1. Cu2TeCl2 (space group P-1): r2SCAN+rVV10 computed E_g^dir (with SOC) 0.26 eV